VGd4O4Se3(30-1) surface [#10] by DFT-r2SCAN -> ionization energy 3.8 eV
AlGaO3 [#13] by PBE0 -> energy of formation -2.5 eV/atom
Hg2SiO4 [Fddd] by G₀W₀@r²SCAN (with r²SCAN's spin-orbit coupling added) -> calculated least direct gap by G0W0 with spin-orbit coupling 3.63 eV, calculated excess of the least direct gap over the band gap by G0W0 with spin-orbit coupling 0.00 eV
VBiCa2O6 [#36] by DFT-r2SCAN -> electron self-trapping energy 0.94 eV, depth of the self-trapped electron's level 1.95 eV, self-trapping energy of an electron on a metal or metalloid 0.94 eV
β-strontium orthosilicate [#14] by DFT-r2SCAN -> net moment 0.0 μB/atom
Ca2SrF6 [#164] by DFT-r2SCAN -> energy of formation -4.2 eV/atom
Zn3O2F2 [I41md], no spin by DFT-HSE06 -> calculated band gap 3.3 eV
AlPt2Ti2Sb(101) surface [#115] by DFT-r2SCAN (remark: may be polar) -> surface energy 1.6 J/m2
Ta2Ti4O13 [#10] by DFT-r2SCAN -> calculated least direct gap 2.98 eV
CuLaO3 [#167] by DFT-r2SCAN -> net moment 0.0 μB/atom
Sn3PtCs2 [#189] by r²SCAN+rVV10 -> net moment 0.0 μB/atom
Nb4Ca3O12F2 [#15] by DFT-HSE06 -> calculated least direct gap 5.37 eV, calculated band gap with spin-orbit coupling 5.31 eV